r²SCAN+rVV10 predicts that the reaction Ga-O + H2O → Ga-OH + H-O of one molecule with one Ga-O bond in amorphous InGaZnO4 (at one 1.87 Å bond picked as typical, with the attacked Ga bonded to 5 O, and the leaving O to 1 Ga, 2 Zn and 1 In at angles of 103°, 106° and 131° to the bond) (remark: this method missed its lab check on reaction energies; a learned potential made the glass; other bonds change too; the search is unsure in glasses with a metal; the attacked bond doesn't fully break) has a free energy of reaction (each gas at 1 bar, 25 °C) of 0.61 eV, a free energy of reaction (each gas at 1 bar, 400 °C) of 1.29 eV and a free energy of reaction (each gas at 1 bar, 900 °C) of 2.16 eV.